According to RPBE on rescaled PBEsol geometries, a freestanding 1.2 nm thick membrane with (111) surface orientation, made of Co [Fm-3m] (thickness of 6 atomic planes) has a maximum atomic magnetic moment of 1.77 μ_B, a lowest signed atom-resolved magnetic moment (positive along the largest moment) of 1.70 μ_B and a sum of local magnetic moments per 6-atom cell of 10.38 μ_B.
At the r2SCAN molecular dynamics level, a recoiling Si atom in Si [Fd-3m] (bonded to 4 Si, 144-atom cell at 0 K, kicked along [-1 0.19 0], 47° from pointing at a bonded neighbour, on a line that passes 1.5 Å from the Si atom 4.3 Å ahead, one trajectory after a recoil of 22.6 eV) shows a potential energy increase ΔU with respect to the ideal lattice after 3.64 fs of 1.33 eV, a potential energy increase ΔU with respect to the ideal lattice after 5.51 fs of 2.75 eV, a potential energy increase ΔU with respect to the ideal lattice after 7.46 fs of 4.31 eV, a potential energy increase ΔU with respect to the ideal lattice after 11.63 fs of 6.22 eV, a potential energy increase ΔU with respect to the ideal lattice after 17.2 fs of 6.31 eV and a potential energy increase ΔU with respect to the ideal lattice after 25.25 fs of 8.45 eV.
According to HSE06-D3(BJ)//r2SCAN+rVV10, the etch step (*O)3HfF + H2O(g) → (*O)2HfF(OH)···*OH (H2O adding across the Hf-O back bond; Hf in place of the reacting Si atom) on α-cristobalite SiO2(101) at a single-silanol coverage of 4.9 groups/nm² (computational cell spanning 1.63 nm² in the surface plane) has a computed gap between the highest occupied and lowest unoccupied levels of the thin slab before reaction, including surface states of 7.67 eV, a highest occupied orbital energy of the initial slab on the absolute vacuum scale of -9.11 eV, a LUMO level of the slab before the etch step (E_vac = 0) of -1.45 eV, a computed transition-state bandgap of the thin slab with surface states of 7.63 eV and a computed energy gap Eg of the thin slab with its surface states after reaction, before product desorption of 7.62 eV.
At the r2SCAN+rVV10 level, a surface Ru atom (bonded to 9 Ru, and to I of the adsorbate; level with the adsorbate-free surface's top heavy atom) beside intact adsorbed HI on pristine Ru(0001) (at a coverage of 0.99/nm²) (remark: at best metastable, as a reacted form is lower) shows a minimum Ru–Ru bond length of 2.60 Å, a largest bond length d(Ru–Ru) of 2.74 Å and a Ru–I bond length to the adsorbate of 2.67 Å.
According to DFT-r2SCAN, wurtzite Al0.75Sc0.25N with Y on 8.33% of the cation sites ((0001) film at 0% biaxial strain, one quasi-random Al32Sc12Y4N48 cell, single domain) (remark: the same calculation in r2SCAN+rVV10 missed its lab check) has an effective piezoelectric coefficient d33,f of a clamped film along the film normal of 10.25 pm/V.
At the RPBE on rescaled PBEsol geometries level, the B step (close-packed, with a triangular microfacet) on the (111) surface of CoSi2 (fluorite structure, unreconstructed, terrace ending in a whole Si-Co-Si layer, one layer high, from the vicinal (553) surface with terraces 14.1 Å wide, lowest-energy edge termination in PBEsol at midway chemical potentials, whose least coordinated atom is Co with 6 neighbours, stoichiometric) (remark: the same calculation in r2SCAN+rVV10 missed its lab check) shows a ledge formation energy per edge repeat unit of 521 meV and a step energy per unit length of 136.7 meV/Å.
According to DFT-r2SCAN, an O atom (bonded to 3 Ga at 1.81 to 2.02 Å) in amorphous Ga-Zn oxide (Ga:Zn = 5:1) (defect-free, quenched sample 1) (remark: such values missed their lab check; a learned potential made the glass) has a ¹⁷O C_Q of 5.51 MHz and an asymmetry parameter of the nuclear quadrupole interaction of 0.20.
At the r2SCAN+rVV10 level, the band of the umbrella of CH3 bonded to N (2 modes per cell) at the reacting site after the step O-H* + SiMe2(NMe2)2 → O-SiMe2(NMe2)* + HNMe2 on hydroxylated α-Al2O3(0001), with 15.3 bridging OH per nm² (1.4 nm² cell) (remark: such values missed their lab check in r2SCAN+rVV10; the product may have lower forms) shows a lowest harmonic frequency in the band of 1426 cm^-1 and a maximum harmonic wavenumber among the band's modes of 1452 cm^-1.